Calculated properties

The (111) surface of antifluorite Rb2S in Fm-3m (18.1 Å film) was studied in r2SCAN+D3(BJ), where its IP equals 3.0 eV.

a rutile HfO2(001) slab (9.6 Å thick) was studied in DFT (LDA), where its IP equals 6.4 eV.